Within PBEsol, Sr2Bi2O2Te3 (C2/m) is found to have a Debye characteristic temperature from elastic data of 183.1 K.
Co2Hf3Si4 (C2/m) was studied in PET-OMat-S (machine-learned potential), where its incompressibility equals 163 GPa.
Mn5Fe (P-6m2) was studied in r2SCAN (remark: doubtful: it includes the strain energy of another functional's geometry), where its alloy formation energy referenced to the P6/mmm phases of iron and manganese equals 38.04 meV per atom.
IrAl6Si2 (P-62m) was studied in PBEsol, where its incompressibility equals 110 GPa.
Within HSE06, a (100)-oriented surface of TaSn2 (Fddd) (8.4 Å thick layer) is found to have a N(E) within ~0.2 eV of EF of 0.456 states/eV per atom.
Cd_Mg in MgMnSn (P4/nmm) (1/8 substitution) was studied in PBEsol, where its energy of substitution equals 0.50 eV.
Fe7Si (I4/mmm) was studied in PBEsol, where its softest optical mode frequency at q = 0 (negative if unstable) equals 186.0 cm^-1.
Within MACE-MPA-0 (machine-learned potential), a (010)-oriented surface of Bi5Sb7 (Cm) (19.9 Å thick layer) is found to have a surface energy σ of 0.35 J/m2.
BaNbP2O8 (P-3m1) was studied in SevenNet-0 (machine-learned potential), where its incompressibility equals 64 GPa.
Cd substituting for In (6-fold site) in InSe (Pmmn) (1 in 12) was studied in MGGAC, where its N(E) within ~0.4 eV of EF equals 0.105 states/eV per atom.
CaSbO4 (P-1) was studied in PBEsol, where its softest optical mode frequency at q = 0 (negative if unstable) equals 118.8 cm^-1.
Mg2CdHf3N6 (P31m) was studied in r2SCAN, where its cell volume per atom equals 12.8 Å^3/atom.
A (0001)-oriented surface of Pt7Ag2 (P-31m) (20.7 Å thick layer) was studied in SCAN+rVV10, where its WF equals 5.81 eV.
Within HSE06, Ag_Rh in Rh2Pd13 (P-1) (1/4 substitution) (remark: doubtful) is found to have a net spin magnetization integrated over the cell of 15.68 μ_B and a largest on-site spin moment of 1.652 μ_B.
Within HSE12, Sb substituting for P (7-fold site) in Sc3P2 (Pnma) (1 in 16) is found to have a N(E) within ~0.4 eV of EF of 0.407 states/eV per atom.
Within r2SCAN, V_La^{×} in La2Ni3IrSn4 (P-4m2) (30-site supercell) is found to have an average outward displacement of the defect's nearest neighbors of -0.031 Å and a maximum atomic displacement in the host lattice of 0.236 Å.
SrMg11Ni (P-1) was studied in HSEsol, where its N(E) within ~0.4 eV of EF equals 0.429 states/eV per atom.
Within AM05, Ti_Ga (site 3 of 3) in Ga7AlAs8 (R3) (1/14 substitution) is found to have a net spin magnetization integrated over the cell of 0.926 μ_B and a largest on-site spin moment of 0.614 μ_B.
Within vdW-DF2, the (100) surface of Mg3Pb4Se7 (C2/m) (8.3 Å film) is found to have a calculated lowest direct bandgap of 0.748 eV.
A (10-10)-oriented surface of Hf2Zr3N4 (P-3m1) (5.6 Å thick layer) was studied in r2SCAN, where its mean NN distance equals 2.107 Å, its film thickness t from the outermost nuclear positions equals 4.242 Å and its shortest interatomic distance equals 2.028 Å.
W substituting for Fe (site 5 of 7) in Fe11Co2Pt2Ni (Pmm2) (1 in 22) was studied in r2SCAN, where its a-axis lattice constant equals 4.139 Å, its b lattice parameter equals 5.806 Å, its c lattice constant equals 8.276 Å, its mean distance between the dopant and its 14 nearest neighbours equals 2.717 Å and its lattice volume change on a per-atom basis equals 0.993 %.
Sr4BiTe3 (Pm-3m) was studied in r2SCAN, where its a-axis lattice constant equals 6.736 Å.
MgAgLa4HgSn (Pmmm) was studied in OFR2, where its cell volume per atom equals 28.9 Å^3/atom.
Mn3FeB2C2 (Pm) was studied in PBEsol, where its ν_VRH equals 0.307, its vL (polycrystal) equals 8.517 km/s, its transverse sound velocity vt of the polycrystalline aggregate equals 4.492 km/s and its Debye characteristic temperature from elastic data equals 758.5 K.